At the r2SCAN level, Fe2Ni9Pb (P4/mmm) (on the lattice of Fe2Ni9Ge) shows a calculated band gap of 0.0 eV.

At the r2SCAN level, Sr2Ba2Mg2P2BiSb (Cm) shows a calculated band gap of 0.8 eV.